{"formula": "silicon", "case": "substitutional Sb complexed with substitutional C (SbSi–CSi), spin state with total moment 1 μB for defect charge 0 and 0 μB for defect charge -1", "xc": "r2SCAN meta-GGA", "remark": "one charge would lose its carrier to a band; this method missed its lab check", "transition level above valence band (0/-1) [eV]": 0.84, "transition level below conduction band (0/-1) [eV]": -0.07}
{"formula": "stibnite Sb2S3", "sg": "Pnma", "case": "K on Sb's site, on the 4c site with 6 S neighbours at a mean 2.84 Å", "xc": "HSE06 hybrid DFT", "transition level above valence band (0/-2) [eV]": 0.57, "transition level below conduction band (0/-2) [eV]": 1.27}
{"formula": "an extra Ag atom in amorphous SiO2 of ordinary density, built by bond switching", "case": "mean over cells' lowest sites", "xc": "PBEsol on r2SCAN geometries", "remark": "not checked against measurements; the glass is a bond-switching model; inside a band", "transition level above valence band (+2/+1) [eV]": -0.81}
{"formula": "HfZrO4", "sg": "Pc", "case": "La on Hf's site, net spin 2 μB at charge +1 and 1 μB at charge 0", "xc": "DD-r2SCAN", "remark": "the same atoms are lower as another defect; the host itself traps this carrier about as well", "transition level above valence band (+1/0) [eV]": 1.00, "transition level below conduction band (+1/0) [eV]": 5.33}
{"formula": "ordered Mg0.125Zn0.875Se", "sg": "F-43m", "case": "substitutional Au on the Mg site (AuMg), atomically ordered alloy", "xc": "r2SCAN with HSE06 band edges + a polaron self-interaction correction", "remark": "spin-orbit coupling matters here, and is left out; less sure for a partly filled d or f shell; may be too deep; the host's gap may be too narrow; this method missed its lab check", "transition level above valence band (0/-1) [eV]": 1.19, "transition level below conduction band (0/-1) [eV]": 1.31}
{"formula": "hexagonal lanthana", "sg": "P-3m1", "case": "O interstitial (O_i), spin state with total moment 1 μB for defect charge -1 and 0 μB for defect charge -2", "xc": "r2SCAN meta-GGA", "remark": "one charge is never the lowest (negative U); this method missed its lab check", "transition level above valence band (-1/-2) [eV]": 1.01, "transition level below conduction band (-1/-2) [eV]": 3.21}
{"formula": "F_ad on free-standing puckered single-layer GeSe", "xc": "r2SCAN+rVV10", "remark": "one charge is never the lowest in HSE06 (negative U); such values missed their lab check", "transition level above valence band (+1/0) [eV]": 0.56, "transition level below conduction band (+1/0) [eV]": 1.05, "transition level relative to the vacuum level (+1/0) [eV]": -4.43, "transition level above valence band (0/-1) [eV]": 0.47, "transition level below conduction band (0/-1) [eV]": 1.14, "transition level relative to the vacuum level (0/-1) [eV]": -4.52}
{"formula": "4H-SiC", "sg": "P63mc", "case": "vacancy of Si next to interstitial O, on the hexagonal site of Si, net spin 1 μB at charge +1 and 0 μB at charge 0", "xc": "DD-r2SCAN", "remark": "the same atoms are lower as another defect; the spin is unsure; may be a broken-symmetry spin state", "transition level above valence band (+1/0) [eV]": 0.69, "transition level below conduction band (+1/0) [eV]": 2.81}
{"formula": "cubic STO", "case": "substitutional Sc on the Sr site (ScSr)", "xc": "HSE06 + a hydrogenic model with r2SCAN's band mass", "remark": "less sure for a partly filled d or f shell; the host's gap is unsure; this method missed its lab check", "transition level above valence band (+1/0) [eV]": 3.33, "transition level below conduction band (+1/0) [eV]": 0.00}
{"formula": "monoclinic HfO2", "sg": "P21/c", "case": "Al on Hf's site next to a vacancy of O, on the O site with 3 Hf neighbours at a mean 2.08 Å, net spin 0 μB at charge +1 and 1 μB at charge 0", "xc": "HISS", "remark": "this method missed its lab check", "transition level above valence band (+1/0) [eV]": 4.91, "transition level below conduction band (+1/0) [eV]": 1.67}
{"formula": "molybdenite (molybdenum disulphide)", "sg": "P63/mmc", "case": "substitutional Cl on the S site (ClS), spin state with total moment 0 μB for defect charge +1 and 1 μB for defect charge 0", "xc": "DD-r2SCAN", "transition level above valence band (+1/0) [eV]": 0.83, "transition level below conduction band (+1/0) [eV]": 0.53}
{"formula": "wurtzite beryllia", "sg": "P63mc", "case": "interstitial K atom (K_i)", "xc": "G0W0@r2SCAN + r2SCAN relaxation energies", "remark": "a lower state may be missing; the carriers may be the host's own; the host's gap may be too narrow; the carriers probably lie mostly on the host's atoms; not converged with the cell's size; not checked against measurements", "transition level above valence band (+1/0) [eV]": 8.18}
{"formula": "α-aluminum oxide", "sg": "R-3c", "case": "interstitial H atom complexed with substitutional F on the O site (H_i–F_O), net spin moment: 1 μB for charge -1, 0 μB for charge -2, metastable defect configuration for charge -1", "xc": "HSE06 hybrid DFT", "remark": "one charge is never the lowest (negative U); it has rearranged away from the named sites", "transition level above valence band (-1/-2) [eV]": 7.12, "transition level below conduction band (-1/-2) [eV]": 0.99}
{"formula": "one Sc interstitial in organosilicate glass (SiCOH) with one CH3 per Si", "case": "mean over the most stable site of each cell", "xc": "r2SCAN+rVV10 on r2SCAN geometries", "remark": "not checked against measurements; the glass is a bond-switching model", "transition level above valence band (+2/+1) [eV]": 1.62, "transition level above valence band (+1/0) [eV]": 4.59}
{"formula": "B-niobium(V) oxide", "case": "substitutional Sn on the Nb site (SnNb)", "xc": "DD-RSH-CAM", "remark": "this method missed its lab check", "transition level above valence band (+1/0) [eV]": 1.47, "transition level below conduction band (+1/0) [eV]": 3.34}
{"formula": "zinc(II) oxide", "case": "substitutional Os on the Zn site (OsZn), lowest-energy configuration for each charge state", "xc": "DD-r2SCAN", "remark": "not checked against measurements", "transition level above valence band (+3/+2) [eV]": 1.26, "pressure coefficient of the transition level's height above the valence band (+3/+2) [meV/GPa]": -38, "pressure coefficient of the transition level's depth below the conduction band (+3/+2) [meV/GPa]": 53}
{"formula": "cubic Sc2O3", "sg": "Ia-3", "case": "Ru on Sc's site, on the 8a site with 6 O neighbours at a mean 2.12 Å", "xc": "DD-RSH-CAM", "remark": "less sure for a partly filled d or f shell; the host's gap may be too wide", "transition level above valence band (+2/+1) [eV]": 2.35, "transition level below conduction band (+2/+1) [eV]": 4.93, "transition level above valence band (+1/0) [eV]": 3.51, "transition level below conduction band (+1/0) [eV]": 3.77, "transition level above valence band (0/-1) [eV]": 4.60, "transition level below conduction band (0/-1) [eV]": 2.67}
{"formula": "gallium(III) arsenide", "case": "interstitial W atom (W_i), spin state with total moment 2 μB for defect charge +2 and 1 μB for defect charge +1", "xc": "DD-r2SCAN", "transition level above valence band (+2/+1) [eV]": 0.46, "transition level below conduction band (+2/+1) [eV]": 0.89}
{"formula": "beta-Ga2O3", "sg": "C2/m", "case": "Be on Ga's site, on the Ga site with 4 O neighbours at a mean 1.84 Å, net spin 2 μB at charge +1 and 1 μB at charge 0", "xc": "r2SCAN meta-GGA", "remark": "the same atoms are lower as another defect; one charge would lose its carrier to a band; this method missed its lab check", "transition level above valence band (+1/0) [eV]": -0.10, "transition level below conduction band (+1/0) [eV]": 3.12}
{"formula": "gallium(III) nitride", "case": "substitutional Cd on the Ga site complexed with substitutional Ca on the Ga site (CdGa–CaGa), spin state with total moment 0 μB for defect charge 0 and 1 μB for defect charge -1", "xc": "HISS", "remark": "the spin is unsure; may be a broken-symmetry spin state; this method missed its lab check", "transition level above valence band (0/-1) [eV]": 0.75, "transition level below conduction band (0/-1) [eV]": 3.31}
{"formula": "α-quartz silicon dioxide", "sg": "P3221", "case": "interstitial Li atom complexed with substitutional C on the O site (Li_i–C_O), net spin moment: 1 μB for charge +2, 2 μB for charge +1, metastable defect configuration for charge +2", "xc": "HISS", "remark": "one charge is never the lowest (negative U); it has rearranged away from the named sites; the pair isn't bound at some charges; this method missed its lab check", "transition level above valence band (+2/+1) [eV]": 1.36, "transition level below conduction band (+2/+1) [eV]": 7.62}
{"formula": "β-silicon nitride", "sg": "P63/m", "case": "N vacancy complexed with substitutional Al on the Si site (VN–AlSi), N site, CN = 3 (Si), d_avg = 1.73 Å, M = 1 μB (q = +1), 0 μB (q = 0)", "xc": "r2SCAN meta-GGA", "remark": "one charge is never the lowest (negative U); one charge would lose its carrier to a band; this method missed its lab check", "transition level above valence band (+1/0) [eV]": -0.06, "transition level below conduction band (+1/0) [eV]": 5.04}
{"formula": "Se-for-S substitution in suspended single-layer SnS with puckered (phosphorene-like) structure", "xc": "HSE06 hybrid DFT", "remark": "the defect holds the carrier little better than the perfect sheet does; an unsure charge correction; such values missed their lab check", "transition level above valence band (0/-2) [eV]": 2.46, "transition level below conduction band (0/-2) [eV]": -0.23, "transition level relative to the vacuum level (0/-2) [eV]": -2.75, "transition level above valence band (+2/0) [eV]": -0.03, "transition level below conduction band (+2/0) [eV]": 2.27, "transition level relative to the vacuum level (+2/0) [eV]": -5.25}
{"formula": "ordered Mg0.25Zn0.75Se", "sg": "P-43m", "case": "substitutional B on the Mg site (BMg), atomically ordered alloy", "xc": "DD-RSH-CAM", "remark": "a charge may not be stable; this method missed its lab check", "transition level above valence band (+1/-1) [eV]": 3.27, "transition level below conduction band (+1/-1) [eV]": 0.11}